Calculated properties

At the DFT-PBE level, L10 NiPd (+1.2% shear deformation between [100] and [001]) shows an average nearest-neighbor distance of 2.620 Å, a minimum distance from Pd to its nearest neighbors of 2.620 Å and a distance from palladium to the furthest atom in its first coordination sphere of 2.708 Å. At the DFT-PBE level, hexagonal NiTe (No. 194) (cell parameters taken from CrTe) shows an average nearest-neighbor distance of 2.859 Å and a mean distance between the nickel site and the 8 closest atoms of 2.932 Å. According to PBE+D3(BJ), hexagonal WMoS$_2$Se$_2$ (No. 187) ((0001)-plane biaxial strain: +3%, cell clamped out of plane) has an average nearest-neighbor distance of 2.491 Å, a minimum distance from W to its nearest neighbors of 2.543 Å and a distance from tungsten to the furthest atom in its first coordination sphere of 2.543 Å. At the DFT-PBE level, a 2D slab of WMoSe$_4$ (in-plane ε$_{xx}$ = ε$_{yy}$ = -1%) shows an average nearest-neighbor distance of 2.537 Å, a height difference Δz between the highest and lowest atoms of 3.372 Å, a minimum distance from Se to its nearest neighbors of 2.535 Å and a distance from selenium to the furthest atom in its first coordination sphere of 2.540 Å. At the DFT-r2SCAN level, tetragonal Sr$_2$TiNbO$_6$ (No. 87) (+2% [100] uniaxial strain, lateral dimensions fixed) shows an average nearest-neighbor distance of 2.142 Å, a minimum distance from Sr to its nearest neighbors of 2.733 Å and a distance from strontium to the furthest atom in its first coordination sphere of 2.924 Å. According to DFT-PBE, rhombohedral Sb ((0001)-plane biaxial strain: +2%, cell clamped out of plane) has an average nearest-neighbor distance of 2.981 Å, a minimum distance from Sb to its nearest neighbors of 2.981 Å and a distance from antimony to the furthest atom in its first coordination sphere of 2.981 Å. According to DFT-PBEsol, monoclinic Fe$_3$Co$_4$Ni$_5$ (No. 10) (+1.5% shear deformation between [001] and [010]) has an average nearest-neighbor distance of 2.430 Å, a minimum distance from Co to its nearest neighbors of 2.429 Å and a distance from cobalt to the furthest atom in its first coordination sphere of 2.486 Å. At the DFT-PBEsol level, monoclinic Ti$_4$N$_4$SO (No. 8) (+1.12% shear deformation between [001] and [010]) shows an average nearest-neighbor distance of 1.907 Å, a minimum distance from Ti to its nearest neighbors of 1.815 Å and a distance from titanium to the furthest atom in its first coordination sphere of 1.916 Å. According to DFT-PBE, orthorhombic Nb$_2$CN (No. 47) (+2.25% [010] uniaxial strain, lateral dimensions fixed) has an average nearest-neighbor distance of 2.214 Å, a minimum distance from C to its nearest neighbors of 2.193 Å and a distance from carbon to the furthest atom in its first coordination sphere of 2.252 Å. At the DFT-r2SCAN level, a 2D slab of HgBr$_2$ shows an average nearest-neighbor distance of 2.659 Å, a height difference Δz between the highest and lowest atoms of 3.326 Å, a cell length a of 4.150 Å and a mean distance between the bromine site and the 2 closest atoms of 2.659 Å. At the DFT-PBEsol level, Lu6ZnGeC2 (P4/mmm) (on the lattice of Lu6ZnSnC2) shows an average nearest-neighbor distance of 2.530 Å and a mean distance between the germanium site and the 12 closest atoms of 3.329 Å. At the DFT-PBE level, HfZr4O10 (I4/m) (+1.5% biaxial strain in the (100) plane, other dimensions held) shows an average nearest-neighbor distance of 2.229 Å, a minimum distance from O to its nearest neighbors of 2.225 Å and a distance from oxygen to the furthest atom in its first coordination sphere of 2.245 Å. According to DFT-PBE, trigonal Hg$_2$SSe (No. 156) ((0001)-plane biaxial strain: -2.25%, cell clamped out of plane) has an average nearest-neighbor distance of 2.590 Å, a minimum distance from Se to its nearest neighbors of 2.655 Å and a distance from selenium to the furthest atom in its first coordination sphere of 2.678 Å. At the DFT-PBE level, hexagonal SrAgBi (No. 194) (+2.25% shear deformation between [11$\bar{2}$0] and [0001]) shows an average nearest-neighbor distance of 3.092 Å, a minimum distance from Ag to its nearest neighbors of 2.856 Å and a distance from silver to the furthest atom in its first coordination sphere of 2.856 Å. According to DFT-PBE, tetragonal Pb$_2$TiSnO$_6$ (No. 123) (cell parameters taken from Ca$_2$TiSnO$_6$) has an average nearest-neighbor distance of 2.120 Å and a mean distance between the lead site and the 12 closest atoms of 2.812 Å. According to DFT (LDA), monoclinic LiMg$_2$Sn (No. 8) (+1.5% shear deformation between [100] and [010]) has an average nearest-neighbor distance of 2.952 Å, a minimum distance from Mg to its nearest neighbors of 3.007 Å and a distance from magnesium to the furthest atom in its first coordination sphere of 3.330 Å. At the DFT-PBEsol level, RhCuCd4 (I422) (on the lattice of RhAuCd4) shows an average nearest-neighbor distance of 2.701 Å and a mean distance between the copper site and the 10 closest atoms of 2.721 Å. According to DFT-PBEsol, rocksalt NbN (remark: doubtful) has an average nearest-neighbor distance of 2.189 Å. According to DFT-PBE, orthorhombic RbTeSeO$_6$ (No. 74) (cell parameters taken from CsTeSeO$_6$) has an average nearest-neighbor distance of 2.071 Å and a mean distance between the rubidium site and the 6 closest atoms of 3.100 Å. At the DFT-PBE level, tetragonal YNi$_2$B$_2$C (No. 139) ((001)-plane biaxial strain: +2%, cell clamped out of plane) shows an average nearest-neighbor distance of 1.883 Å, a minimum distance from Y to its nearest neighbors of 2.556 Å and a distance from yttrium to the furthest atom in its first coordination sphere of 2.556 Å. At the rev-vdW-DF2 level, monoclinic MnNiAs$_2$S$_6$ (No. 5) (cell parameters taken from MnNiP$_2$S$_6$) shows an average nearest-neighbor distance of 2.285 Å and a mean distance between the arsenic site and the 4 closest atoms of 2.417 Å. According to DFT-PBE, a sheet of As2Se3 (on the lattice of Sb2Se3) has an average nearest-neighbor distance of 2.516 Å, a height difference Δz between the highest and lowest atoms of 5.083 Å and a mean first-shell distance at the As site of 2.729 Å. According to DFT-PBEsol, tetragonal SrFCl (No. 129) (cell parameters taken from BaFCl) has an average nearest-neighbor distance of 2.802 Å. At the DFT-r2SCAN level, tetragonal Hf$_2$SnSiO$_8$ (No. 119) ((100)-plane biaxial strain: +4.5%, cell clamped out of plane) shows an average nearest-neighbor distance of 1.873 Å, a minimum distance from Sn to its nearest neighbors of 1.964 Å and a distance from tin to the furthest atom in its first coordination sphere of 1.972 Å.